Task: estimate the r2SCAN result for Sm₄O₄S₃ [Amm2, no. 38].
Answer: hydrostatic charge constant (d_h) 0.2 pC/N, minimum principal strain per unit electric field along the polar axis -0.5 pC/N, highest piezoelectric charge constant in shear 18.5 pC/N and largest squared coupling factor of the thickness-shear mode 4.2 %

Q: What does r2SCAN give for PtCuO₂ [Pmmm, no. 47]?
A: The net spin moment is 0.00 μB/atom.

Task: estimate the derived from a calculation of effective masses (r2SCAN on HSE06+D3's structure, without spin-orbit coupling) result for β-hafnium nitride iodide.
Answer: r²SCAN mean in-plane hole mass 0.46 m₀

Q: What does HSE06 give for Tl₄GeS₄ [Cc, no. 9]?
A: The computed smallest direct gap is 2.50 eV.

Task: estimate the r2SCAN result for thallium(I) orthoborate [P6₃/m, no. 176].
Answer: net spin moment 0.00 μB/atom

Q: What does r2SCAN give for FeCaLiN₂ [C2/m, no. 12]?
A: The maximum local moment m_max is 1.79 μ_B, the μ_0M_s is 0.00 T and the min(E_non-FM) − E_FM is -365 meV per magnetic atom.

Q: What does r2SCAN give for BiNi3S3 [C2]?
A: The transport spin polarization (negative if minority spins dominate) is 0.0 %, the smallest principal value of the plasma frequency tensor is 1.21 eV, the largest principal value of the plasma frequency tensor is 2.07 eV, the ρλ product is 39.4 10⁻¹⁶ Ω m², the best-axis resistivity scaling figure of merit ρ_0 × λ is 31.2 10⁻¹⁶ Ω m² and the ρλ along the worst axis is 75.3 10⁻¹⁶ Ω m².

Q: What does r2SCAN give for TiBeBaO₄ [P3, no. 143]?
A: The E_form is -3.17 eV atom⁻¹.